First-principles data

HgAlSCl [P3m1, No. 156] by PET-MAD-S 1.6+D3(BJ) (machine-learned potential) → lowest optical phonon frequency at Γ (imaginary shown as negative) 25.01 cm^-1
Ir₂Ag₃ [R-3m, No. 166] by r²SCAN+rVV10 → average volume per atom 15.5 A^3/atom
Ti₄Zr₄BiSb₃ [Amm2, No. 38] by PET-OMat-S (machine-learned potential) (remark: doubtful: the cell and its end members may not have kept one structure) → alloy formation enthalpy from the I4/mmm parent compounds TiZrBi and TiZrSb 4.676 meV/atom
Hf₃Sc₅In [Imm2, No. 44] by r²SCAN+SOC (remark: doubtful: it includes the strain energy of another functional's geometry) → alloy formation enthalpy from the I4/mmm parent compounds Sc₈In and Hf₈In 49.97 meV/atom
PbHg₃ZnTe₅ [R3m, No. 160], same cell size and shape as CdHg₃ZnTe₅ by HSE06 hybrid DFT → calculated band gap 0.69 eV
BaGaPO [P3m1] by PET-MAD-S 1.6 (machine-learned potential) → modulus of rigidity (Hill average) 34.38 GPa, Hill-averaged Young's modulus 88.17 GPa, elastic constant C11 125.8 GPa, elastic constant C12 42.46 GPa, elastic constant C13 43.45 GPa, elastic constant C33 100.5 GPa
Sr₂ZnAsBi [P2₁/m, No. 11] by optB88-vdW (remark: doubtful: it includes the strain energy of another functional's geometry) → formation energy -0.93 eV per atom
Ca₂MoCuN₂ [Pmmm, No. 47] by DFT (PBEsol) (remark: doubtful: it relaxed to a cell whose proportions differ from the given one's by over 8%; without LO-TO splitting) → highest Γ-point phonon frequency 785 cm^-1
CdCu₂O₃ [Pmmn, No. 59] by BEEF-vdW → formation energy -0.73 eV per atom
CoCu₂In₂ [P3m1, No. 156], P = 4 GPa by BLYP → calculated band gap 0.00 eV
Sr₂AlO₃H [I4mm, No. 107], biaxially strained by -3% in the (110) plane by DFT (PBEsol) → total (electronic + ionic) dielectric constant 11.3
CaThBr₆ [C2/m, No. 12] by LDA (VWN) → calculated Eg^dir 3.693 eV